Simulation summary

According to DFT-r2SCAN, the V_Pt[0] defect in MgTiPtPd intermetallic in F-43m, cubic (32-atom host supercell, chemical potentials taken from the elemental phases) has an E_form of 2.62 eV. At the DFT-PBEsol level, Mg13Mn in C2/m (remark: not the ground state; without LO-TO splitting) shows a maximum zone-center phonon frequency (no LO-TO splitting) of 285 cm⁻¹.